Simulation summary

With TASK, we obtain for N_O defect near the interface between amorphous Al₂O₃ and the amorphous InGaZn₄O₇ beneath it (a-InGaZn₄O₇ side, 6.4 Å from interface 1, local coordination 1 Ga + 1 In + 2 Zn) (remark: one site in one model; the glass itself may hold the carrier; a nearby site is lower; a lower state of another sort isn't counted; includes a wider rearrangement of the stack; not converged with the cell's size; the same calculation in HSE06 missed its lab check) a transition level above valence band of amorphous InGaZn4O7 (+5/+2) of 0.35 eV.
Calculations on Sc_Hf defect near the interface between amorphous HfO₂ and the amorphous InGaZn₄O₇ beneath it (layer: amorphous HfO₂, distance from interface 1: 0.7 Å, bonded atoms: 5 O) with HISS (remark: one site in one model; involves a charge at which the stack's own anions bond to each other; the same calculation in HSE06 missed its lab check) yield a transition level above valence band of amorphous InGaZn4O7 (+1/-1) of 2.05 eV.